| crystal | symmetry | theory | excess enthalpy over a mechanical mixture of R3 In₅AlAs₆ and R3 In₅AlP₆ [meV atom⁻¹] |
|---|---|---|---|
| In₅AlAs₂P₄ | P1 | DFT-HSE06 | 2.426 |